Within r2SCAN, BiIMgO6 (P312) is found to have a distance to the next valence band of 0.94 eV.
Within r2SCAN, B2Co5GaV2 (P4/mbm) is found to have a site moments (V) of 0.74 μB, a site moments (Ga) of -0.03 μB and a site moments (B) of -0.06 μB.
LaS4Y2 (Cmcm) was studied in r2SCAN, where its plasma frequency equals 2.40 eV, its rms Fermi velocity equals 4.86 ×10⁵ m/s, its resistivity times mean free path equals 44.9 ×10⁻¹⁶ Ω m², its lowest plasma frequency equals 1.39 eV, its highest plasma frequency equals 3.46 eV and its resistivity times mean free path along best axis equals 23.0 ×10⁻¹⁶ Ω m².
Within r2SCAN+rVV10, Tl3BiSc2Se6 (C2/m) is found to have an electron mass (along b) of 0.25 m_e, an electron mass (at 2° from [101]) of 0.28 m_e and an electron mass (at 5° from [10−1]) of 0.35 m_e.
Within HSE06, Br8Li2NpPb (P-1) is found to have a theoretical least direct gap of 2.37 eV.
C12H16Cl2N2O (P-1) was studied in r2SCAN+rVV10, where its electrons per atom (filled shells, C 2p) equals 2.7, its band centre from the valence band top (filled shells, C 2p) equals -4.97 eV, its electrons per atom (filled shells, H 1s) equals 0.6, its band centre from the valence band top (filled shells, H 1s) equals -5.48 eV, its electrons per atom (filled shells, O 2p) equals 5.0 and its band centre from the valence band top (filled shells, O 2p) equals -3.03 eV.
MgMnO6SiZn (Cmce) was studied in HSE06, where its sizes of the largest moments within atomic spheres (Mn) equals 2.54 μB and its sizes of the largest moments within atomic spheres (O) equals 0.13 μB.
Within r2SCAN+rVV10, AgBr8CeNa2 (P-1) is found to have an energy of formation of -1.37 eV per atom.
Hf2TiC3 (P-3m1) was studied in r2SCAN, where its interband ε2 (3 eV) equals 12 and its interband ε2 (5 eV) equals 9.6.
dimanganese trioxide (R-3) was studied in r2SCAN+U, where its energy of formation equals -1.95 eV per atom. When Mn2O3 (phase not stated) is measured, the formation enthalpy is -959.8 kJ/mol (298 K).
Cr3Pt (Pm-3n) was studied in r2SCAN, where its mean Bader basin volume (Cr) equals 11.4 Å³ and its mean Bader basin volume (Pt) equals 21.7 Å³.
CNi2Rh4Sc2 (I4/mmm) was studied in r2SCAN, where its plasma frequency equals 3.91 eV, its rms Fermi velocity equals 3.87 ×10⁵ m/s, its resistivity times mean free path equals 13.5 ×10⁻¹⁶ Ω m², its lowest plasma frequency equals 3.32 eV, its highest plasma frequency equals 4.17 eV and its resistivity times mean free path along best axis equals 12.3 ×10⁻¹⁶ Ω m².